{"formula": "MgMnBr₄", "sg": "P2/m, #10", "xc": "r2SCAN+U+rVV10", "energy above hull (E_hull) [meV atom⁻¹]": 0.0, "density ρ [g/cm3]": 4.14}
{"formula": "Cs₃KTc₂O₈", "sg": "C2/m, #12", "xc": "r2SCAN meta-GGA", "average spin moment m_s per Tc site including the moments it induces [Bohr magnetons]": 1}